1. a single Mo adatom on Cu(100) under 3% of biaxial tension: DFT (PBEsol) (remark: not checked against measurements) lowest hopping diffusion barrier 0.639 eV, energy barrier for the exchange mechanism with a surface atom 0.382 eV